| compound | symmetry | functional | result |
|---|---|---|---|
| LiO4Ti2 | C2/m | r²SCAN+U | avg. Bader charge (Li) 0.90 e; avg. Bader charge (Ti) 2.20 e; avg. Bader charge (O) -1.33 e |
| F6RuTl | R-3m | r²SCAN shifted to the HSE06 gap | index of refraction at 589 nm for light polarized perpendicular to the c-axis 1.89; refractive index along the c axis at 589 nm 1.96 |
| Tl4UPu3S8 | R-3m | r²SCAN+rVV10 | energy above the convex hull 18 meV/atom; cohesive energy per atom 4.67 eV per atom; calculated density 7.88 g cm⁻³; energy of formation including the spin-orbit interaction -1.417 eV per atom |
| CaLa2Sn9 | P4/mmm | DFT-r2SCAN | elastic tensor component C11 81.8 GPa; elastic tensor component C12 42.3 GPa; elastic tensor component C13 44.1 GPa; elastic tensor component C33 79.1 GPa; elastic tensor component C44 32.3 GPa; elastic tensor component C66 33.8 GPa |